Computed values

r²SCAN+rVV10 run on In₂HfSiO₇ (space group Cm, No. 8), substitutional lead impurity at the indium site (Pb_In), substituted fraction x = 1/6 finished: theoretical largest energy gap near the Fermi level = 2.006 eV, theoretical ε(lowest unoccupied) − ε(highest occupied) = 0.388 eV
HISS run on IrCu₃Al₆, film, in (112̄0) orientation,, thickness ≈ 8 Å, Co substituted for the outermost Al (remark: doubtful) finished: work function φ = 4.4 eV
DFT-PBEsol run on NaLi4NBr2 (space group R-3m), (11-20) surface, 7.6 Å film finished: ionization potential (IP) = 3.5 eV
r²SCANh run on Ag2HgSnS4 (space group Pmn21), Bi substituting for Sn, 1 in 4 finished: theoretical largest energy gap near the Fermi level = 0.473 eV, theoretical ε(lowest unoccupied) − ε(highest occupied) = 0.329 eV, total spin moment ms of the cell = 1 μB, largest local magnetic moment (spin contribution) = 0.186 μB [expt.: undoped Ag2HgSnS4 (wurtzite-stannite, Pmn21): band gap = 1.32 eV]
vdW-DF2 run on Nb₄AuSiC₂ (space group P6̄m2, No. 187) finished: density of electronic states g(E) within roughly 0.4 eV on either side of the Fermi level = 0.520 states/eV per atom
DFT-PBEsol run on CaNi4Si2 (space group I4/mcm) finished: volume per atom = 13 Å³/atom
r²SCAN+SOC run on NbAu2 (space group P6/mmm), Sb substituting for Nb, 25% Sb finished: density of electronic states g(E) within roughly 0.4 eV on either side of the Fermi level = 0.482 states/eV per atom
DFT-r2SCAN run on Ca₄Y₇PbO₁₆ (space group C2, No. 5), intermediate pair finished: energy of the pair relative to the two isolated defects = -0.615 eV